Computed values

Sn3Se2Cl2 (C2/m) was studied in HSE06 hybrid DFT, where its computed E_g^dir equals 1.45 eV, its computed electronic band gap E_g with SOC included equals 0.93 eV and its computed smallest direct gap including spin–orbit coupling (SOC) equals 1.36 eV.
HgSnTeO6 (P-31c) was studied in r2SCAN meta-GGA, where its Te 5s PDOS per atom integrated over occupied states equals 0.7, its occupied Te 5s band center relative to the valence band maximum equals -9.56 eV, its Te 5p PDOS per atom integrated over occupied states equals 1.2, its occupied Te 5p band center relative to the valence band maximum equals -5.24 eV, its O 2p PDOS per atom integrated over occupied states equals 5.0 and its occupied O 2p band center relative to the valence band maximum equals -2.53 eV.
barium nickel sulfide (BaNi2S3) (P41212) was studied in r2SCAN meta-GGA, where its bulk-to-shear modulus ratio equals 4.85, its speed of sound (longitudinal) equals 4.02 km/s, its shear-wave speed c_s equals 1.62 km/s, its v_m equals 1.83 km/s, its Debye temperature θ_D equals 198 K and its minimum lattice thermal conductivity equals 0.53 W/m-K.
Within r2SCAN meta-GGA, lanthanum magnesium silicide (LaMgSi3) (Cmcm) is found to have a wavelength at the reflectance minimum of 480 nm and a dip reflectance of 45 %.